First-principles data

Formula; Space group; System; Functional; Result
Li6SiWS8; P-42m; -; r²SCAN; N(E) within ~0.4 eV of EF 0.427 states/eV per atom
NbMoAl10; R-3; -3% uniaxial strain along [0001], other dimensions held; PBEsol; "N(E) within ~0.4 eV of EF 0.201 states/eV per atom; strain energy 13.23 meV/atom; uniaxial tensile stress (negative in compression) -9.245 GPa"